Simulation summary

* Y4Hf3O12 (#2), zirconium substituting for yttrium (Zr_Y), 2i position, fractional coordinates 0.11, 0.13, 0.4: r2SCAN with HSE06 band edges (remark: further charges may be stable) no. of unpaired electrons for defect charge +1 0.00, no. of unpaired electrons for defect charge 0 1
* zinc thiogallate (#111), gallium on the zinc site (Ga_Zn): r2SCAN with HSE06 band edges (remark: further charges may be stable) no. of unpaired electrons for defect charge +1 0.00, no. of unpaired electrons for defect charge 0 1
* SrAs (#189), tin substituting for arsenic (Sn_As), 4h position, fractional coordinates 1/3, 2/3, 0.21: r2SCAN+rVV10 with HSE06 band edges no. of unpaired electrons for defect charge +1 2, no. of unpaired electrons for defect charge -1 0.00
* PbUO2(SeO3)2 (#26), nitrogen substituting for oxygen (N_O), 4c site (0.35, 0.35, 0.61): r2SCAN with HSE06 band edges no. of unpaired electrons for defect charge +3 0.00, no. of unpaired electrons for defect charge +2 1, no. of unpaired electrons for defect charge +1 0.00, no. of unpaired electrons for defect charge -1 0.00
* SrWON2 (#1), strontium on the tungsten site (Sr_W), at (0.64, 0.62, 0.11), Wyckoff 1a: r2SCAN with HSE06 band edges (remark: further charges may be stable) no. of unpaired electrons for defect charge 0 0.00, no. of unpaired electrons for defect charge -1 1, no. of unpaired electrons for defect charge -2 0.00, no. of unpaired electrons for defect charge -4 0.00
* Li2SnSe3 (#9), tin vacancy (V_Sn): r2SCAN+rVV10 with HSE06 band edges no. of unpaired electrons for defect charge +2 0.00, no. of unpaired electrons for defect charge +1 1, no. of unpaired electrons for defect charge 0 0.00, no. of unpaired electrons for defect charge -2 0.00
* Ag2SiSe3 (#14), selenium on the silicon site (Se_Si): r2SCAN with HSE06 band edges (remark: further charges may be stable) no. of unpaired electrons for defect charge 0 0.00, no. of unpaired electrons for defect charge -1 1, no. of unpaired electrons for defect charge -2 0.00
* CuMg2AlSe4 (I-42m), Mg vacancy: r2SCAN with HSE06 band edges (remark: further charges may be stable) no. of unpaired electrons for defect charge 0 2, no. of unpaired electrons for defect charge -1 1, no. of unpaired electrons for defect charge -2 0.00
* chalcopyrite copper gallium telluride, copper interstitial (Cu_i): r2SCAN+rVV10 with HSE06 band edges no. of unpaired electrons for defect charge +1 0.00, no. of unpaired electrons for defect charge 0 1, no. of unpaired electrons for defect charge -1 0.00
* RTP (rubidium titanyl phosphate), barium substituting for rubidium (Ba_Rb), at (0.12, 0.78, 0.25), Wyckoff 4a: r2SCAN with HSE06 band edges (remark: further charges may be stable) no. of unpaired electrons for defect charge +1 0.00, no. of unpaired electrons for defect charge 0 1
* CuGePS (#160), vanadium substituting for copper: r2SCAN with HSE06 band edges (remark: further charges may be stable) no. of unpaired electrons for defect charge +2 2, no. of unpaired electrons for defect charge +1 3
* chalcopyrite BeGeN2, nitrogen on the germanium site (N_Ge): r2SCAN with HSE06 band edges no. of unpaired electrons for defect charge +1 0.00, no. of unpaired electrons for defect charge 0 1, no. of unpaired electrons for defect charge -1 0.00, no. of unpaired electrons for defect charge -2 1